At the GGA-PBEsol level, the band of the Si-H stretch of SiH bonded to three Si (2 modes per cell) at the reacting site after the step Cl* + H* → HCl(g) (with one atom from each of two neighbouring top atoms that aren't dimerised (SiH-Cl and SiH-H); each site atom also has an outer H) on otherwise H-covered Si(001)-2×1 (2.4 nm² cell) (remark: the product may have lower forms) shows a ⟨d⟩ of the stretching bonds of 1.506 Å. According to r2SCAN+rVV10, the reaction Ni* + CH3COOH(g) → Ni(CH3COO)* + H* (on O) at a top Ni atom (originally bonded to 5 O) on unpassivated NiO(100) surface (1.38 nm^2 surface supercell) (remark: not checked against measurements) has a ligand uptake energy (negative = exothermic) of -1.45 eV. At the HISS level, F on O's site in amorphous In-Ga-Zn oxide (In:Ga:Zn = 1:1:2) (at an O site originally bonded to Ga at 1.83 Å, Zn at 1.95 Å, Zn at 1.97 Å, Zn at 2.05 Å) (remark: a learned potential made the glass; not checked against measurements; one site in one model) shows a ΔE for filling V_O with ½F$_2$ (q = 0 → +1, E$_F$ = E$_{CBM}$, negative if favorable) of -4.14 eV and a ΔE for filling V_O with ½F$_2$ (q = +2 → +1, E$_F$ = E$_{CBM}$, negative if favorable) of -5.53 eV. According to HSE06 on r2SCAN geometries, an O atom (bonded to 4 In at 2.12 to 2.27 Å) in a-InGaO (In:Ga = 3:1) (quenched sample no. 3, free of defects) (remark: such values missed their lab check; a learned potential made the glass) has a ¹⁷O NMR quadrupolar coupling parameter C_Q of -1.78 MHz. According to r2SCAN+rVV10, a free-standing wurtzite (P6_3mc) ZnO(11$\bar{2}$0) slab with 10 cation layers (1 O replaced by NH on each surface per 29 Å² cell) (remark: not checked against measurements) has a cation layer 1 effective coordination number (layers numbered from the surface, mean of top and bottom) of 2.9, a cation layer 2 effective coordination number (layers numbered from the surface, mean of top and bottom) of 4.0, a cation layer 3 effective coordination number (layers numbered from the surface, mean of top and bottom) of 4.0, a cation layer 4 effective coordination number (layers numbered from the surface, mean of top and bottom) of 4.0 and a cation layer 5 effective coordination number (layers numbered from the surface, mean of top and bottom) of 4.0. According to DD-r2SCAN, Co on the Si site (Co$_\text{Si}$) in Si$_2$N$_2$O in Cmc2$_1$, #36 (lowest-energy configuration for each charge state) (remark: not checked against measurements) has a relaxation volume for q = -1, E$_F$ at the VBM of 10.1 Å³ and a charge-state -1 relaxation volume, Fermi level pinned to the conduction band edge of 0.0 Å³. At the a collision-limit estimate on ωB97M-V//PBE0-D3(BJ) level, the gas-phase reaction [Ga(OMe)3]2 → 2 Ga(OMe)3 (remark: not checked against measurements) shows a log10 k$_∞$ (s⁻¹), upper bound, 200 °C of -2.8, a log10 k$_∞$ (s⁻¹), upper bound, 300 °C of 1.1 and a log10 k$_∞$ (s⁻¹), upper bound, 400 °C of 3.8. At the r2SCAN+rVV10 level, CF$_2$ on amorphous Al$_2$O$_3$ (7.2 F per nm²) (molecularly adsorbed at 0.90 per nm²) (remark: one small patch, and a learned potential made the glass; the surface is metastable, as it has a lower form; at best metastable, as a reacted form is lower in r2SCAN+rVV10) shows a shortest adsorbate–surface C–Al distance of 2.14 Å and a largest adsorption-induced change in C-F bond length of -0.029 Å.